{"compound": "shorted FeCAP made of (001)-oriented Pca21 HfO2 and Rh(111) electrodes", "system": "8 cation layers thick, fcc Rh strained to match the film, abrupt interfaces, single domain, polarization referenced to cubic fluorite", "method": "TASK on r2SCAN+rVV10 geometries", "remark": "the same calculation in HSE06 missed its lab check; the electrode is strained by up to 5.8%", "electron barrier (interface that the polarization points away from) [eV]": 3.07, "electron barrier (interface that the polarization points toward) [eV]": 3.54, "hole barrier (interface that the polarization points away from) [eV]": 2.81, "hole barrier (interface that the polarization points toward) [eV]": 2.34}
{"compound": "gas-phase dissociative electron attachment e⁻ + MoCp2(OH) → MoCp2⁻ + OH", "method": "B2GP-PLYP-D3(BJ)//ωB97X-D3(BJ)", "remark": "not checked against measurements", "thermochemical threshold energy at 0 K [eV]": 2.47}
{"compound": "gas-phase dissociative ionization e⁻ + CoCp(CNMe) → CoCp + CNMe⁺ + 2 e⁻", "system": "CNMe: methyl isocyanide", "method": "B2GP-PLYP-D3(BJ)//ωB97X-D3(BJ)", "remark": "not checked against measurements", "thermochemical threshold energy at 0 K [eV]": 13.49}
{"compound": "Si2N2O with an amorphous structure", "system": "one Ar atom", "method": "transition-state theory on rev-vdW-DF2 on r2SCAN+rVV10 geometries", "remark": "not checked against measurements; a learned potential made the glass; uncertain by an order of magnitude or more; a real film may be far more permeable", "log10 of the permeability in mol/(m s Pa) (dilute gas, 25 °C, median over 5 cells)": -94.0, "log10 of the permeability in mol/(m s Pa) (dilute gas, 200 °C, median over 5 cells)": -64.6, "log10 of the permeability in mol/(m s Pa) (dilute gas, 400 °C, median over 5 cells)": -49.8, "log10 of the permeability in mol/(m s Pa) (dilute gas, 900 °C, median over 5 cells)": -34.7}
{"compound": "bare (10-10) face of GaN", "system": "surface N atom (bonded to 3 Ga, and to Hf of the adsorbate; 0.1 Å above the adsorbate-free surface's top heavy atom; one of 2 alike) beside the adsorbed product of the step HfCl4 → HfCl3* + Cl*, coverage 1.01 × 10¹⁴ cm⁻²", "method": "HSE06 ΔSCF on r2SCAN+rVV10 geometries", "remark": "its lab check passed, but had no case like this; the product may have lower forms", "core-level N 1s binding energy (from the vacuum level of the adsorbate-free surface, calibrated to one measured line) [eV]": 401.82, "core-level N 1s binding-energy shift (relative to the substrate's own line) [eV]": 0.03}
{"compound": "Σ9 [1-10] ATGB with (11 11 -1) and (-1-11) boundary planes in Rh (fcc)", "method": "RPBE", "remark": "not checked against measurements", "work of separation [J/m²]": 2.79}
{"compound": "Ru atom dissolved interstitially in amorphous GeSe2", "system": "averaged over the lowest-energy site in each cell", "method": "PBEsol on r2SCAN geometries", "remark": "not checked against measurements; a learned potential made the glass; the guest binds to a flaw of the glass in some cells; this method may prefer other sites; an electronic state is unsure", "transition level above valence band (+1/0) [eV]": 0.10}
{"compound": "InAl7N8", "space_group": "Cm", "system": "As_Al defect, ordered-alloy cell, site 2a, N coordination number 4, mean interatomic distance to these N atoms 1.91 Å", "method": "DFT-HSE06", "remark": "a charge may not be stable; the host's gap may be too narrow", "transition level above valence band (0/-1) [eV]": 4.19, "transition level below conduction band (0/-1) [eV]": 0.36, "transition level above valence band (-1/-2) [eV]": 4.22, "transition level below conduction band (-1/-2) [eV]": 0.33}
{"compound": "gaseous Ir(C5Me5)(C2H4)2", "system": "name: bis(ethylene)(pentamethylcyclopentadienyl)iridium", "method": "B2GP-PLYP-D3(BJ)//ωB97X-D3(BJ)", "remark": "not checked against measurements; more diffuse functions might bind the anion more; the ion is at best metastable; a dipole-bound anion wouldn't show in this basis", "adiabatic electron affinity [eV]": -0.70}
{"compound": "β-Si3N4(10-10) slab, initially unpassivated, carrying adsorbed chlorine at an areal density of 6.0 atoms/nm²", "system": "reaction 1/2 Cl2(g) → Cl(surface), surface unit cell of 1.32 nm²", "method": "RPBE//r2SCAN+rVV10", "remark": "not checked against measurements; a rebuilt layer, which a real surface needn't reach", "mean reaction energy (from zero up to this coverage) [eV]": -1.83, "mean reaction energy (from 4.5 per nm² up to this coverage) [eV]": -0.56}
{"compound": "TiO2 (structure type: anatase)", "system": "Imma phase under +1% (100) epitaxial strain", "method": "DFT-PBEsol", "remark": "not checked against measurements", "computed band gap [eV]": 2.2}
{"compound": "a-SiO2 with an OH site density of 4.1 sites/nm²", "system": "reaction [C5H9O2]* + Ru(EtCp)2 → EtCp* + [C5H9O2]Ru(EtCp) (Ru(EtCp)2 = bis(ethylcyclopentadienyl)ruthenium) at a full inhibitor layer of pivalic acid (bound by tBuCOOH + OH* → C5H9O2* + H2O; 2.8 per nm²), less one molecule per cell,, 1.45 nm² slab cell, gas phase at 10 Pa", "method": "transition-state theory on HSE06-D3(BJ)//r2SCAN+rVV10", "remark": "not checked against measurements; from a constrained structure, not a true saddle; one patch of a glass that a learned potential made; the final products' energy is unknown; the slab has a lower form; with estimated vibrations", "log10 of the net rate per site in s⁻¹, ignoring competing reactions (150 °C)": -57.3, "log10 of the net rate per site in s⁻¹, ignoring competing reactions (250 °C)": -47.0, "log10 of the net rate per site in s⁻¹, ignoring competing reactions (350 °C)": -40.0}
{"compound": "antipolar Pbca-ZrO2 with 3.12% of the host cations replaced by barium and 1.56% of the oxygen sites left vacant to compensate", "system": "in-plane cell vectors of the polar phase's (111) plane scaled by +2% biaxial strain, own orientation of lowest energy, one special quasi-random Zr31BaO63 cell", "method": "r2SCAN+rVV10", "remark": "not checked against measurements", "energy relative to the polar Pca21 film [meV per formula unit]": -1.1}
{"compound": "bare (100) face of TiN", "system": "reaction Hacac → C5H7O2* + H* (by C-H scission, with the H going to the surface's N; Hacac = acetylacetone (enol)), 1.16 nm² surface unit cell", "method": "r2SCAN+rVV10", "H-N distance at the transition state (a bond that the reaction forms) [Å]": 1.33, "C-H distance at the transition state (a bond that the reaction breaks) [Å]": 1.43, "lower bound on the transition state's imaginary frequency [cm-1]": 1442}
{"compound": "Mg-Ge co-doped wurtzite GaN with 4.17% Mg and 4.17% Ge on the cation sites", "system": "stress-free, Ga44Mg2Ge2N48 SQS supercell, one configuration", "method": "DFT-r2SCAN", "remark": "the same calculation in r2SCAN+rVV10 missed its lab check", "optical permittivity perpendicular to c": 5.35, "optical permittivity along c": 5.50}
{"compound": "In-Ga-O in the amorphous phase (In:Ga at. ratio 2:1)", "system": "O atom (bonded to 3 In; 3.00 Å from the defect) at an O vacancy (charge +2; the missing O was bonded to 2 In and 1 Ga; nearest metals Ga at 1.8 Å, In at 2.5 Å, In at 2.6 Å, In at 2.9 Å and In at 3.4 Å)", "method": "DFT-r2SCAN", "remark": "such values missed their lab check; a learned potential made the glass; includes a lasting rearrangement of the glass", "quadrupole coupling C_Q of ¹⁷O [MHz]": 4.00, "field-gradient asymmetry η": 0.25}
{"compound": "B2 RuAl", "system": "Sn_Ru defect", "method": "RPBE", "remark": "not checked against measurements", "isotropic principal value of the elastic dipole (positive if it expands the crystal) [eV]": 11.1}
{"compound": "gas-phase reaction SnH3I → SnH2I + H", "method": "a collision-limit estimate on CCSD(T)//PBE0-D3(BJ)", "remark": "not checked against measurements", "log10 of an upper bound on the high-pressure rate constant in s⁻¹ (200 °C)": -16.8, "log10 of an upper bound on the high-pressure rate constant in s⁻¹ (300 °C)": -10.9, "log10 of an upper bound on the high-pressure rate constant in s⁻¹ (400 °C)": -6.7}
{"compound": "Al(CH3)2Cl* dissociation into Al(CH3)Cl* and CH3* on the Al/Rh-terminated RhAl(110) surface", "method": "rev-vdW-DF2", "Al-C distance in the transition state (breaking bond) [Å]": 2.68, "magnitude of the transition state's imaginary frequency (rigid slab) [cm-1]": 18, "net Bader charge on the adsorbate in the transition state [e]": 0.21, "zero-point correction to the forward barrier [eV]": -0.02}
{"compound": "WC", "space_group": "P-6m2", "system": "freestanding [0001]-oriented nanowire, 0.61 nm in diameter,, wire stoichiometry W4C4, 8 atoms in the 1D unit cell", "method": "DFT-r2SCAN", "share of the bulk's bonds lost in the ideal cut (bonds of up to 2.64 Å) [%]": 33, "share of undercoordinated atoms in the ideal cut [%]": 75}
{"compound": "chlorine-passivated silicon (001) surface with 2×1 periodicity", "system": "reaction GeH4(g) + Cl* → H* + GeH3Cl(g) (exchange with a surface group; the two bonds swap partners) at a surface Si atom, surface cell area 2.36 nm²", "method": "HSE06-D3(BJ)//r2SCAN+rVV10", "remark": "not checked against measurements", "activation barrier (from the adsorbed state) [eV]": 1.57, "transition-state energy (relative to the separated reactants) [eV]": 1.41, "reverse barrier (from the adsorbed products) [eV]": 1.23, "overall barrier (largest rise from any state to a later one, desorption included) [eV]": 1.57}
{"compound": "Sc,Ta-codoped polar orthorhombic HfO2 (Pca2₁) with 3.12% Sc and 3.12% Ta on the cation sites", "system": "stress-free, Hf30ScTaO64 SQS supercell, one configuration", "method": "DFT (LDA)", "remark": "not checked against measurements", "mean optical permittivity": 5.20}
{"compound": "amorphous InGaZnO4 with a low mass density of 5.53 g cm⁻³", "system": "In atom (bonded to 6 O; to 5 O without the defect; 3.80 Å from the defect) at interstitial H (charge -1; as H on metal; nearest metals Ga at 1.6 Å, Zn at 1.7 Å, Ga at 3.1 Å, Ga at 3.1 Å and Ga at 3.1 Å)", "method": "HSE06 on r2SCAN geometries", "remark": "such values missed their lab check, which had only other elements; a learned potential made the glass; usually not the lowest form at this charge", "quadrupole coupling C_Q of ¹¹⁵In [MHz]": 290}
{"compound": "S in place of one Si atom in the top plane of the Si-terminated Mo3Si(110) surface", "method": "BEEF-vdW on rescaled rev-vdW-DF2 geometries", "remark": "the same calculation in rev-vdW-DF2 missed its lab check on pure metals", "substitution energy (S taken from gaseous H2S minus H2, Si returned to solid Si) [eV]": -0.87, "segregation energy (from the like site 3.2 Å deep, negative if this site is favored) [eV]": -3.32}
{"compound": "the second transition state in the aqueous cleavage of the Ge-Ge bond of GeF3-GeH3 (a cluster model of germanium) by water", "system": "3 further explicit waters, in pure water, associative path; at this point: Ge-O forms", "method": "ωB97M-V/SMD//B3LYP-D4", "Ge-Ge Wiberg bond order (bond to the leaving group)": 0.90, "intrinsic atomic orbital charge on the central Ge [e]": 1.43, "intrinsic atomic orbital charge on the leaving Ge [e]": 0.32, "Ge-O Wiberg bond order (forming bond)": 0.15}
{"compound": "gaseous VO(OiPr)2", "system": "name: diisopropoxooxovanadium", "method": "ωB97M-V//ωB97X-D3(BJ)", "V 3d share of the orbital emptied by vertical ionization [%]": 73, "V 4s share of the orbital emptied by vertical ionization [%]": 13, "O 2p share of the orbital emptied by vertical ionization [%]": 11, "root-mean-square radius of the orbital emptied by vertical ionization [Å]": 1.2}
{"compound": "(Ba, W)-codoped t-ZrO2 (P42/nmc) with dopants on 6.25% and 6.25% of cation sites, respectively", "system": "stress-free, Zr28Ba2W2O64 SQS supercell, one configuration", "method": "DFT-PBEsol", "remark": "not checked against measurements; the tetragonal cell is distorted, and is tetragonal only on average", "computed band gap (counting any defect levels) [eV]": 3.0}
{"compound": "4H-SiC", "space_group": "P63mc", "system": "Bi migration by the vacancy mechanism, path: the lowest for long-range travel within one plane, on Si's site, paired with a vacancy of Si, charge -2", "method": "DFT-PBEsol", "remark": "a rival form or path lies close; the supercell may bias an open shell's anisotropy; not checked against measurements", "slope of the migration barrier with tensile biaxial strain in the (001) plane [meV/%]": 40, "slope of the migration barrier with tensile strain under uniaxial stress along [100] (minimum over orientations) [meV/%]": -69, "slope of the migration barrier with tensile strain under uniaxial stress along [100] (maximum over orientations) [meV/%]": 174}
{"compound": "wurtzite GaN with Mg on 8.33% of the cation sites and Hf on 8.33% of the cation sites", "system": "stress-free, one quasi-random Ga40Mg4Hf4N48 cell, lowest unconstrained path found for polarization reversal in 48 formula units", "method": "DFT-PBEsol", "remark": "not checked against measurements", "switching barrier [meV per formula unit]": 96.0}
{"compound": "CCCC* + C2* formation from open-chain C6* on Al3Ta(110) with Al termination", "system": "chain-C6: a chain of bare carbon atoms", "method": "rev-vdW-DF2", "remark": "not checked against measurements", "reaction energy (each species adsorbed separately) [eV]": 0.33}
{"compound": "PH2 adsorbed on Si-terminated PtSi(011) (axes b < a < c)", "method": "RPBE//rev-vdW-DF2", "remark": "the same calculation in rev-vdW-DF2 missed its lab check", "formation energy (against PH3(g) and H2(g)) [eV]": -0.69}
{"compound": "shorted FeCAP made of (001)-oriented Pca21 Hf0.5Zr0.5O2 and (111)-oriented, titanium-terminated TiN electrodes", "system": "8 cation planes thick, ordered alloy, rock-salt TiN strained to fit the film, abrupt single-domain model, polarization counted from cubic fluorite, with 1/2 O added for each outermost cation at its top interface, polarized toward the top interface, at the interface that the polarization points away from", "method": "r2SCAN+rVV10", "remark": "not checked against measurements", "areal density of contacts from the film's O to the electrode's Ti [per nm²]": 22.7, "shortest length of contacts from the film's O to the electrode's Ti [Å]": 2.07, "mean length of contacts from the film's O to the electrode's Ti [Å]": 2.16, "areal density of contacts from the film's Zr to the electrode's Ti [per nm²]": 13.9, "shortest length of contacts from the film's Zr to the electrode's Ti [Å]": 2.90, "mean length of contacts from the film's Zr to the electrode's Ti [Å]": 3.47}